Relaxed structures from a DFT study of a free-standing (100) film of 8 cation layers cut from rock salt (Fm-3m) GaN; 2×2 cell, with 2 H2O taken up on each face per 36 Å² cell

They can include metastable forms, forms that only their symmetry keeps from distorting, and reference structures, such as a clean host or a free molecule. Many lattices were held, and may come from another functional. Learned potentials proposed many of the starting structures, and made any amorphous part.

A film (32 Ga, 8 H, 32 N and 4 O atoms), relaxed in r2SCAN+rVV10:
76
Lattice="5.9648 0 0 0 5.9648 0 0 0 38.5" pbc="T T F"
H 4.44 2.72 7.018
H 0.781 3.854 7.141
H 1.454 5.354 7.083
H 2.49 4.039 7.227
O 4.281 3.546 7.488
N 1.556 4.424 7.476
Ga 4.592 3.12 9.319
N 5.661 1.559 9.396
Ga 1.583 4.543 9.49
O 2.658 0.137 9.627
Ga 4.593 0.205 10.127
Ga 1.467 1.579 10.123
N 2.726 3.127 10.082
N 5.704 4.533 10.094
N 4.464 0.134 12.101
N 1.483 1.533 12.102
Ga 2.655 3.129 12.078
Ga 5.618 4.49 12.078
Ga 2.636 0.156 12.808
Ga 5.62 1.509 12.818
N 4.47 3.124 12.809
N 1.488 4.501 12.792
N 2.7 0.153 14.783
N 5.683 1.506 14.79
Ga 4.548 3.126 14.789
Ga 1.566 4.497 14.777
Ga 4.525 0.129 15.509
Ga 1.544 1.527 15.51
N 2.728 3.133 15.522
N 5.714 4.491 15.521
N 4.404 0.088 17.465
N 1.422 1.569 17.465
Ga 2.656 3.157 17.501
Ga 5.64 4.466 17.5
Ga 2.585 0.243 18.208
Ga 5.567 1.414 18.207
N 4.514 3.086 18.242
N 1.531 4.537 18.244
N 2.462 0.522 20.161
N 5.443 1.136 20.16
Ga 4.747 3.044 20.213
Ga 1.764 4.579 20.214
Ga 4.152 0.061 20.991
Ga 1.168 1.596 20.99
N 0.472 3.504 21.044
N 3.454 4.118 21.043
N 4.387 0.101 22.962
N 1.401 1.552 22.961
Ga 0.348 3.224 22.996
Ga 3.33 4.396 22.997
Ga 0.28 0.172 23.708
Ga 3.261 1.482 23.698
N 4.493 3.069 23.735
N 1.511 4.549 23.742
N 0.209 0.146 25.692
N 3.191 1.506 25.677
Ga 4.374 3.108 25.691
Ga 1.389 4.504 25.701
Ga 4.346 0.141 26.417
Ga 1.383 1.517 26.416
N 0.235 3.12 26.409
N 3.215 4.489 26.409
N 4.447 0.106 28.404
N 1.47 1.507 28.414
Ga 0.218 3.06 28.387
Ga 3.344 4.429 28.381
O 1.406 4.501 28.885
Ga 0.326 0.095 29.011
N 4.411 3.075 29.115
Ga 3.335 1.517 29.183
N 0.289 0.22 31.025
O 3.015 1.094 31.012
H 1.221 0.605 31.276
H 5.477 0.793 31.354
H 0.183 5.257 31.421
H 3.178 1.919 31.482

A film (32 Ga, 8 H, 32 N and 4 O atoms), relaxed in r2SCAN+rVV10:
76
Lattice="5.9648 0 0 0 5.9648 0 0 0 38.6" pbc="T T F"
H 0.095 4.84 7.015
H 1.538 1.574 7.056
H 1.617 4.319 7.167
N 0.761 1.402 7.689
N 0.763 4.483 7.693
H 3.74 2.989 8.396
Ga 0.308 2.876 8.693
Ga 1.011 0.033 8.934
N 4.355 2.975 9.21
O 2.811 5.881 9.578
N 5.489 0.115 10.162
Ga 3.915 1.36 10.217
O 1.242 3.22 10.213
Ga 4.142 4.617 10.192
N 3.116 1.63 11.989
Ga 1.441 2.764 11.964
Ga 5.961 5.76 12.039
N 4.351 4.543 12.122
N 1.381 4.627 12.741
N 0.107 1.629 12.845
Ga 2.995 5.759 12.78
Ga 4.42 2.759 12.902
Ga 1.38 4.694 14.696
N 3.039 5.809 14.731
Ga 0.08 1.721 14.836
N 4.404 2.804 14.879
Ga 2.969 1.618 15.496
N 1.478 2.93 15.485
Ga 4.374 4.678 15.598
N 0.053 5.821 15.574
Ga 0.706 0.216 17.411
N 2.382 1.28 17.413
Ga 2.066 3.258 17.39
N 3.755 4.335 17.447
Ga 3.668 0.186 18.301
N 5.326 1.291 18.252
Ga 5.112 3.26 18.307
N 0.804 4.384 18.285
Ga 5.332 1.258 20.241
N 3.676 0.13 20.273
N 5.114 3.225 20.297
Ga 0.81 4.327 20.256
N 0.726 0.186 21.096
Ga 3.772 4.297 21.146
Ga 2.415 1.261 21.166
N 2.094 3.234 21.152
Ga 0.113 5.81 22.942
N 4.443 4.652 22.977
N 3.013 1.586 23.075
Ga 1.515 2.89 23.08
N 0.082 1.691 23.702
Ga 4.419 2.791 23.723
N 1.454 4.691 23.796
Ga 3.123 5.782 23.855
Ga 0.028 1.733 25.702
N 4.381 2.878 25.715
Ga 1.465 4.731 25.732
N 3.129 5.844 25.817
N 1.365 2.923 26.432
Ga 2.998 1.765 26.493
Ga 4.509 4.702 26.579
N 0.161 5.9 26.567
Ga 1.028 0.144 28.346
O 4.486 4.155 28.342
N 2.567 1.472 28.393
Ga 1.162 2.957 28.388
O 5.894 1.607 29.008
N 1.461 4.562 29.334
Ga 4.1 1.605 29.464
Ga 3.299 4.537 29.663
N 4.191 0.004 30.656
N 3.77 2.988 30.832
H 5.168 5.689 30.751
H 4.608 3.174 31.375
H 3.03 2.721 31.473
H 3.82 0.173 31.585

A film (32 Ga, 8 H, 32 N and 4 O atoms), relaxed in r2SCAN+rVV10:
76
Lattice="5.9648 0 0 0 5.9648 0 0 0 34.2" pbc="T T F"
H 3.555 1.38 6.978
H 5.208 1.411 6.987
H 3.557 4.397 6.977
H 5.209 4.366 6.989
N 4.378 1.397 7.571
N 4.379 4.381 7.572
Ga 4.258 2.889 8.851
Ga 4.482 5.872 8.854
N 2.552 2.887 9.52
N 0.213 5.87 9.556
O 5.871 2.887 9.728
O 2.866 5.87 9.725
Ga 1.389 1.396 9.816
Ga 1.387 4.376 9.815
N 1.388 1.409 11.785
Ga 2.922 2.884 11.821
N 1.396 4.381 11.784
Ga 5.818 5.866 11.812
N 4.367 1.392 11.905
Ga 5.781 2.881 11.856
N 4.372 4.368 11.905
Ga 2.96 5.864 11.858
Ga 1.389 1.393 13.94
Ga 4.371 1.39 13.948
N 2.855 2.885 13.948
N 5.898 2.885 13.946
Ga 1.389 4.378 13.941
Ga 4.373 4.376 13.948
N 2.845 5.867 13.935
N 5.889 5.867 13.928
N 4.373 1.384 16.026
Ga 2.876 2.885 16.046
N 4.372 4.386 16.027
Ga 2.875 5.867 16.048
Ga 5.867 5.867 16.043
N 1.389 1.383 16.071
Ga 5.868 2.884 16.051
N 1.388 4.385 16.072
N 2.89 2.884 18.131
N 5.853 2.885 18.133
Ga 1.389 1.399 18.153
Ga 4.372 1.399 18.16
Ga 1.389 4.371 18.158
Ga 4.371 4.371 18.155
N 2.89 5.868 18.176
N 5.853 5.869 18.177
N 1.39 1.429 20.257
N 4.372 1.422 20.274
Ga 2.882 2.886 20.263
Ga 5.862 2.886 20.263
N 4.371 4.343 20.268
N 1.389 4.35 20.256
Ga 2.881 5.869 20.256
Ga 5.86 5.868 20.255
Ga 1.386 1.314 22.346
Ga 4.369 4.458 22.344
N 2.875 5.87 22.298
N 5.862 5.865 22.297
Ga 4.371 1.351 22.391
N 2.883 2.894 22.419
N 5.874 2.885 22.418
Ga 1.389 4.42 22.384
Ga 2.881 2.888 24.388
Ga 5.866 2.887 24.387
O 1.391 1.406 24.474
O 4.374 4.365 24.477
N 4.373 1.713 24.649
N 1.391 4.052 24.681
Ga 4.374 0.017 25.347
Ga 1.391 5.758 25.352
N 2.884 5.876 26.63
N 5.863 5.877 26.631
H 2.869 0.741 27.215
H 5.878 0.741 27.216
H 2.899 5.053 27.223
H 5.847 5.053 27.223
